Crystal	Space group	Functional	Result
Sc4Te5	I4/m, No. 87	DFT (r2SCAN)	modulus of rigidity (G) 35 GPa; elastic modulus (E) 86 GPa
CoNi3Ga4	Im-3m, No. 229	DFT (r2SCAN)	theoretical E_gap 0.00 eV